Crystal  Case  Method  Remark  Arrhenius Ea of the reaction from the adsorbed state at 250 °C [eV]  log10 of the forward rate constant from the adsorbed state (s⁻¹) at 250 °C  log10(k_−1/s⁻¹) for the reverse step at 250 °C  log10 of the reactive uptake coefficient at 250 °C
methylated a-SiO2 (SiOCH model) with 2.8 Si-CH3 and 1.4 OH per nm²  reaction [CO2]H* + RuO4 → [CO2]ORuO2(OH)* at a full inhibitor layer of HCOOH (bound by HCOOH + OH* → CHO2* + H2O; 1.4 per nm²), 10 Pa gas pressure, 1.45 nm² cell  transition-state theory on rev-vdW-DF2//r2SCAN+rVV10  not checked against measurements; one patch of a glass that a learned potential made; the slab may have a lower form; with estimated vibrations  0.64  5.7  -3.4  -7.0